Calculated properties

When C<sub>5</sub>H<sub>3</sub>NOS [#14] is calculated with r2SCAN+rVV10 shifted to the HSE06 gap, the long-wavelength refractive index is 1.86, the electronic contribution to the dielectric constant is 3.46, the index of refraction at 589 nm is 1.94, the double refraction at long wavelengths is 0.627, the birefringence at 589 nm is 0.726 and the constringence is 14.
When Ba4Cu3TiO9 [Pm-3n] is calculated with r2SCAN shifted to the HSE06 gap, the long-wavelength refractive index is 2.29, the electronic contribution to the dielectric constant is 5.23, the index of refraction at 589 nm is 2.46, the constringence is 7.4, the photon energy at which the direct absorption coefficient reaches 1 μm⁻¹ is 2.94 eV and the calculated E<sub>onset</sub> − E<sub>g</sub> is 0.27 eV.
When C<sub>14</sub>H<sub>8</sub>Cd<sub>3</sub>N<sub>10</sub>S<sub>6</sub> [#2] is calculated with r2SCAN+rVV10 shifted to the HSE06 gap, the long-wavelength refractive index is 1.86, the electronic contribution to the dielectric constant is 3.45, the index of refraction at 589 nm is 1.91, the double refraction at long wavelengths is 0.452, the birefringence at 589 nm is 0.495 and the constringence is 23.
We ran r2SCAN+rVV10 shifted to the HSE06 gap on CaSnI<sub>4</sub> [#12] and found that its long-wavelength refractive index is 2.29, its electronic contribution to the dielectric constant is 5.25, its index of refraction at 589 nm is 2.46, its double refraction at long wavelengths is 0.065, its birefringence at 589 nm is 0.095 and its constringence is 9.4.
We ran r2SCAN+rVV10 shifted to the HSE06 gap on Cs<sub>5</sub>AsSe<sub>4</sub>F<sub>2</sub> [#38] and found that its long-wavelength refractive index is 1.86, its electronic contribution to the dielectric constant is 3.45, its index of refraction at 589 nm is 1.94, its double refraction at long wavelengths is 0.022, its birefringence at 589 nm is 0.025 and its photon energy at which the direct absorption coefficient reaches 1 μm⁻¹ is 2.72 eV.
When CoRuO<sub>4</sub> [#14] is calculated with r2SCAN+U shifted to the HSE06 gap, the long-wavelength refractive index is 3.52, the electronic contribution to the dielectric constant is 12.4, the index of refraction at 589 nm is 4.43, the double refraction at long wavelengths is 0.059, the birefringence at 589 nm is 0.514 and the photon energy at which the direct absorption coefficient reaches 1 μm⁻¹ is 1.70 eV.
When BaZrSeS2 [P4/mmm] is calculated with r2SCAN+rVV10 shifted to the HSE06 gap, the long-wavelength refractive index is 2.95, the electronic contribution to the dielectric constant is 8.72, the index of refraction at 589 nm is 3.44, the double refraction at long wavelengths is 0.004, the birefringence at 589 nm is 0.250 and the photon energy at which the direct absorption coefficient reaches 1 μm⁻¹ is 1.46 eV.
When Nb<sub>3</sub>PoBr<sub>7</sub> [#156] is calculated with r2SCAN+rVV10 shifted to the HSE06 gap, the long-wavelength refractive index is 2.69, the electronic contribution to the dielectric constant is 7.23, the index of refraction at 589 nm is 2.92, the double refraction at long wavelengths is 0.230, the birefringence at 589 nm is 0.443 and the photon energy at which the direct absorption coefficient reaches 1 μm⁻¹ is 1.43 eV.
We ran r2SCAN shifted to the HSE06 gap on alpha-mercury(II) chromate and found that its long-wavelength refractive index is 2.25, its electronic contribution to the dielectric constant is 5.08, its index of refraction at 589 nm is 2.39, its double refraction at long wavelengths is 0.115, its birefringence at 589 nm is 0.143 and its constringence is 12.
We ran r2SCAN+rVV10 shifted to the HSE06 gap on RbTlWS<sub>4</sub> [#11] and found that its long-wavelength refractive index is 2.34, its electronic contribution to the dielectric constant is 5.48, its index of refraction at 589 nm is 2.54, its double refraction at long wavelengths is 0.040, its birefringence at 589 nm is 0.067 and its constringence is 7.7.
We ran r2SCAN+rVV10 shifted to the HSE06 gap on Cs<sub>2</sub>HgGeTe<sub>4</sub> [#121] and found that its long-wavelength refractive index is 2.64, its electronic contribution to the dielectric constant is 6.99, its index of refraction at 589 nm is 3.26, its double refraction at long wavelengths is 0.317, its birefringence at 589 nm is 0.460 and its photon energy at which the direct absorption coefficient reaches 1 μm⁻¹ is 1.80 eV.
We ran r2SCAN shifted to the HSE06 gap on TiFe3Si2 [P-3m1] and found that its long-wavelength refractive index is 4.60, its electronic contribution to the dielectric constant is 21.1, its index of refraction at 589 nm is 5.46, its double refraction at long wavelengths is 0.031, its birefringence at 589 nm is 0.542 and its photon energy at which the direct absorption coefficient reaches 1 μm⁻¹ is 1.28 eV.
When Rb<sub>3</sub>PmHo<sub>2</sub>Se<sub>6</sub> [#12] is calculated with r2SCAN+rVV10 shifted to the HSE06 gap, the long-wavelength refractive index is 2.27, the electronic contribution to the dielectric constant is 5.15, the index of refraction at 589 nm is 2.41, the double refraction at long wavelengths is 0.110, the birefringence at 589 nm is 0.153 and the constringence is 11.
We ran r2SCAN+U shifted to the HSE06 gap on K<sub>3</sub>MoF<sub>8</sub> [#15] and found that its long-wavelength refractive index is 1.53, its electronic contribution to the dielectric constant is 2.35, its index of refraction at 589 nm is 1.55, its double refraction at long wavelengths is 0.024, its birefringence at 589 nm is 0.026 and its constringence is 49.
When PbLuCuS<sub>3</sub> [#63] is calculated with r2SCAN shifted to the HSE06 gap, the long-wavelength refractive index is 2.86, the electronic contribution to the dielectric constant is 8.20, the index of refraction at 589 nm is 3.13, the double refraction at long wavelengths is 0.102, the birefringence at 589 nm is 0.121 and the photon energy at which the direct absorption coefficient reaches 1 μm⁻¹ is 2.69 eV.
We ran r2SCAN+U+rVV10 shifted to the HSE06 gap on Fe<sub>2</sub>O(CO<sub>3</sub>)<sub>2</sub> [#15] and found that its long-wavelength refractive index is 1.80, its electronic contribution to the dielectric constant is 3.25, its index of refraction at 589 nm is 1.86, its double refraction at long wavelengths is 0.081, its birefringence at 589 nm is 0.113 and its constringence is 20.